Simulation summary

compound  symmetry  system  theory  remark  result
(Ga, W) co-doped rutile TiO2 with 2 Ga and 1 W on Ti sites in 8 formula units  -  lowest in energy of the arrangements tried, cell shape and volume relaxed, space group C2  HSE06 on r2SCAN+rVV10 geometries  not checked against measurements  calculated band gap Eg 3.41 eV
a 6-atom Ti cluster on α-cristobalite SiO2(101) with 4.9 F per nm²  -  -  r2SCAN+rVV10  this method missed its lab check; reactions weren't searched for, so a lower one may exist  energy of the surface-bond-breaking configuration relative to the lowest-energy intact configuration -2.02 eV
aqueous-phase Si–O bond scission in the SiO2 cluster model Si(OH)2F-OSiH3 by HF in the presence of H3PO4  -  reactants plus 3 explicit H2O, preformed etchant complex conc. 1 M, associative mechanism  ωB97M-V/SMD//B3LYP-D4  this method missed its lab check  electronic complexation energy (reactant complex minus separated reactants) -46.9 kJ/mol; ΔE_elec of TS1 (Si-F formation) vs. separated reactants -25.3 kJ/mol; electronic energy of the first intermediate (adduct) relative to the separated reactants -53.7 kJ/mol; electronic energy ΔE of the second TS (transfer of H) measured from the separated reactants -34.0 kJ/mol; electronic energy of the second reaction intermediate (adduct) measured from the reactants at infinite separation -41.6 kJ/mol; electronic energy of the silicon–oxygen bond cleavage transition state (TS3) referenced to the infinitely separated reactants -32.0 kJ/mol
gaseous tricarbonyl(2,3-dimethylbutadiene)ruthenium (Ru(dmbd)(CO)3)  -  C atom (bonded to 3 C and Ru; one of 2 alike), free gas-phase molecule  RPBE ΔSCF on r2SCAN+rVV10 geometries  its lab check passed, but lacked some of these elements  EB(C 1s) (E_vac = 0, calibrated to one experimental line) 290.89 eV; ΔBE(C 1s) vs. gas-phase CH4 (reference C bonded to 4 H) 0.05 eV
Ru(C2H5)Cl(CO)3* + H* → RuCl(CO)3* + C2H6* step on the (0001) surface of Ru  -  -  harmonic transition-state theory on r2SCAN+rVV10//rev-vdW-DF2  the same calculation in rev-vdW-DF2 missed its lab check on barriers; a ligand is bound by another atom than usual  log10 of the forward rate coefficient in s⁻¹ per surface site at 200 °C, for unit coverages of the reactants -0.3; log10 of the forward rate coefficient in s⁻¹ per surface site at 300 °C, for unit coverages of the reactants 2.1; log10 of the forward rate coefficient in s⁻¹ per surface site at 400 °C, for unit coverages of the reactants 3.8
LaNiIn  P-62m, No. 189  DFT-r2SCAN optimised crystal structure  PBEsol + Boltzmann transport with a constant mean free path  the same calculation in r2SCAN missed its lab check; so anisotropic that a polycrystal's value can lie far from the mean  normal Hall coefficient at 295 K (low field along a, negative for n-type conduction) 1.09 ×10⁻¹⁰ m³/C; RH (ordinary, B → 0, B ∥ c, T = 295 K, negative if electron-like) 6.10 ×10⁻¹⁰ m³/C; direction-averaged ordinary low-field Hall coefficient RH at 295 K (negative for electrons) 2.76 ×10⁻¹⁰ m³/C
vapor-phase conversion of AlCl3 and SiH3 into AlCl2 and SiH3Cl by an abstraction mechanism  -  -  r2SCAN-D4//ωB97X-D3(BJ)  -  298 K reaction enthalpy 30.6 kJ/mol
Cl-covered Si(111)  -  reaction GeH4(g) + Cl* → GeH3* + HCl(g) (exchange with a surface group; the two bonds swap partners) at a surface Si atom, 1.15 nm² cell  HSE06-D3(BJ)//r2SCAN+rVV10 with a ωB97M-V cluster correction  not checked against measurements  energy barrier relative to the adsorbed reactants 3.42 eV; TS energy relative to isolated reactants 3.25 eV; reverse activation energy relative to the adsorbed products 2.93 eV; overall barrier Eb (biggest climb from any state to a downstream state, up to and including desorption) 3.42 eV
Lu3Ge4  Cmcm, No. 63  structure optimized with r2SCAN, axes chosen so that c > b > a  r2SCAN + spin-orbit coupling  -  G/A (ballistic) across (111) 0.306 ×10¹⁵ S/m²
reaction SiHF2-SiH3 + F⁻ (Si-Si cleavage, aqueous, Si cluster model)  -  1 M etchant, 3 more waters treated explicitly, associative channel  PBE0-D3(BJ)/SMD//B3LYP-D4  this method missed its lab check; the change with temperature is unreliable  log10 of the per-bond transition state theory rate in s⁻¹ at 80 °C in 1 M etchant 2.3
(110) face of molybdenum with 0.5 monolayer of atomic oxygen in a (2×1) superstructure on threefold-coordinated hollow sites  -  reaction MeOH → OMe* + H* (dissociative adsorption), 1.12 nm² simulation cell  r2SCAN+rVV10  -  Bader charge on the reacting Mo atom in the transition state 0.51 e; Bader charge on the reacting H atom in the transition state 0.64 e
isolated system of one neutral molybdenum atom and one neutral lead atom  -  head-on approach along the lowest potential curve found, at the stated c.m. energy  scalar-relativistic r2SCAN  not checked against measurements  internuclear separation at closest approach for E = 300 eV 0.995 Å; internuclear separation at closest approach for E = 1000 eV 0.746 Å; internuclear separation at closest approach for E = 3000 eV 0.544 Å
RuCp2 adsorbed on bare monoclinic HfO2(001)  -  molecularly adsorbed at 0.95 per nm²  r2SCAN+rVV10  the surface is metastable, as it has a lower form; a bond of the surface opens  energy cost of deforming the surface to its adsorbed geometry 0.36 eV; adsorbate distortion energy 0.09 eV; ΔE_int of the deformed adsorbate and slab -1.75 eV; dispersion component of the adsorption energy from the nonlocal correlation functional -0.49 eV
epsilon-dititanium nitride  -  DFT-r2SCAN optimised crystal structure  LAK + Boltzmann transport with a constant relaxation time  the same calculation in r2SCAN missed its lab check on Hall coefficients for a constant mean free path; so anisotropic that a polycrystal's value can lie far from the mean  normal Hall coefficient at 295 K (low field along a, negative for n-type conduction) -2.75 ×10⁻¹⁰ m³/C; RH (ordinary, B → 0, B ∥ c, T = 295 K, negative if electron-like) 14.7 ×10⁻¹⁰ m³/C; direction-averaged ordinary low-field Hall coefficient RH at 295 K (negative for electrons) 3.07 ×10⁻¹⁰ m³/C
dissociative attachment process e + RuO3F2 → F⁻ + RuO3F in the gas phase  -  -  CCSD(T)//ωB97X-D3(BJ)  not checked against measurements; some of this molecule's thresholds have a large triples correction  thermochemical threshold at 0 K -1.59 eV
gaseous CH3NHCH2CH2N(CH3)CH3  -  N2 bath gas at 100 Pa, reactant at 10 Pa  unimolecular rate theory on PBE0-D3(BJ)  the same calculation in ωB97M-V missed its lab check on main-group rates  log10 of the upper-bound overall first-order rate of one-step unimolecular decomposition in s⁻¹ at 100 °C -19.1; log10 of the upper-bound overall first-order rate of one-step unimolecular decomposition in s⁻¹ at 200 °C -10.6; log10 of the upper-bound overall first-order rate of one-step unimolecular decomposition in s⁻¹ at 300 °C -5.1; log10 of the upper-bound overall first-order rate of one-step unimolecular decomposition in s⁻¹ at 400 °C -1.3; T at which k_uni,max = 0.01 s⁻¹ (upper bound, all one-step unimolecular decomposition channels) 380 °C
gaseous MoHF⁻  -  sextet, anion of: fluorohydridomolybdenum  ωB97X-D3(BJ)  -  d(Mo–H) 1.858 Å; d(Mo–F) 2.065 Å; F–Mo–H angle 180 °
gas-phase dissociative electron attachment e⁻ + AlMe2(NiPr2) → AlMe2 + NiPr2⁻  -  -  PBE0-D3(BJ)//ωB97X-D3(BJ)  not checked against measurements  thermochemical threshold at 0 K 3.12 eV
Nb (niobium metal)  Im-3m, No. 229  -  PBEsol on rescaled r2SCAN geometries  not checked against measurements  area-normalised bulk conductance in the ballistic limit ([001] direction, 300 K) 1.98 ×10¹⁵ S/m²
sinoite (disilicon dinitride oxide)  -  oxygen-site vacancy, net magnetization 1 μB (q = +1), 0 μB (q = 0)  DD-r2SCAN  one charge is never the lowest (negative U); such values missed their lab check  reorganization energy in charge state +1, from the optimized geometry of charge state 0 1.57 eV; mean number of phonons emitted (Huang–Rhys factor) on relaxing in charge state +1 from the charge 0 geometry 41; effective harmonic phonon energy of the q = +1 potential energy curve in the +1/0 configuration coordinate diagram 34 meV; reorganization energy in charge state 0, from the optimized geometry of charge state +1 1.97 eV; mean number of phonons emitted (Huang–Rhys factor) on relaxing in charge state 0 from the charge +1 geometry 39; effective harmonic phonon energy of the q = 0 potential energy curve in the +1/0 configuration coordinate diagram 46 meV
zinc-blende gallium(III) arsenide  F-43m, No. 216  bromine at the arsenic position, +2 charge state, 1 × 10²⁰ defects per cm³, excluding phonon scattering by free carriers  HSE06 (partly with r2SCAN force constants) + T-matrix and Boltzmann transport  the same calculation in r2SCAN missed its lab check on dopants that give free carriers; the defect's scattering is probably a little low  300 K lattice thermal conductivity with phonon MFPs boundary-limited to 20 nm 5.70 W/m-K; 300 K lattice thermal conductivity with phonon MFPs boundary-limited to 100 nm 10.5 W/m-K; 300 K lattice thermal conductivity with phonon MFPs boundary-limited to 1000 nm 17.5 W/m-K
Cl on the Sc sublattice at the Σ5 (310)[001] symmetric tilt GB of Cu3Au-type Al3Sc  -  Γ = 1/1.06 atoms/nm²  DFT-r2SCAN  not checked against measurements  Δ(2γ_int) per solute atom in the Rice-Wang model, solute at its most stable site on either fracture surface (negative = embrittling) -3.04 eV; ΔW_sep (solute at its lowest-energy fracture-surface site) -0.46 J m-2; E_seg^FS (substitutional in bulk Al3Sc → lowest-energy site on either fracture surface, negative = bound) -5.01 eV
amorphous gallium-zinc oxide (1:5 Ga:Zn)  -  O vacancy holding one H (charge 0; as H on metal; the missing O was bonded to 1 Ga and 3 Zn; nearest metals Ga at 1.6 Å, Zn at 2.0 Å, Zn at 2.1 Å, Zn at 2.8 Å and Ga at 3.2 Å)  LAK on r2SCAN geometries  not checked against measurements; a learned potential made the glass; this form is never the stable one in HSE06  In, Ga and H hyperfine-induced ESR width (SD of the full spectrum about its centre) 48.3 mT; standard deviation σ of the entire In, Ga and H hyperfine pattern in ESR after removing the nucleus with the largest contribution 3.8 mT; spin participation number divided by the number of atoms in the cell (N ≈ 150) 0.054
dissociative splitting of I2(ads) to 2 I(ads) over Si-terminated NiSi2 (111)  -  -  harmonic transition-state theory on r2SCAN+rVV10//rev-vdW-DF2  the same calculation in rev-vdW-DF2 missed its lab check on barriers; no saddle was found on the path  log10 of the site-normalized backward rate constant in s⁻¹ at unit coverages, 300 °C -5.5; log10 γ at 300 °C, γ = reaction probability per gas-surface collision 0.0